First-principles data

hexagonal La2O3 (space group P-3m1, No. 164), lanthanum monovacancy, charge 0, spin 1/2, about C1 symmetry, nucleus: La with 7 O at 2.28 to 2.79 Å, 2.63 Å from the atom with the most spin | r2SCAN on HSE06 geometries (remark: a lower, rearranged state exists; the state is in doubt; the isotropic part lacks core polarization) | ¹³⁹La isotropic hyperfine coupling constant: -10.8 MHz | lanthanum-139 axial hyperfine parameter b (with A∥ = a + 2b): 0.56 MHz